First-principles data

compound & case & method & Ru-N distance (bond that the reaction breaks) [Å] & Ru-N Mayer bond order (bond that the reaction breaks) & H-Cl distance (bond that the reaction breaks) [Å] & H-Cl Mayer bond order (bond that the reaction breaks) & Ru-Cl distance (bond that the reaction forms) [Å] & Ru-Cl Mayer bond order (bond that the reaction forms) \\
\hline
intermediate of the gas-phase protolysis Ru(Me-amd)2(CO)2 + HCl → Ru(Me-amd)Cl(CO)2 + HMe-amd & singlet, whose only reacting bonds are the old Ru-N and the new H-N; HMe-amd: N,N'-dimethylacetamidine, Me-amd: N,N'-dimethylacetamidinate & ωB97X-D3(BJ) & 2.13 & 0.86 & 1.85 & 0.40 & 4.45 & 0.03 \\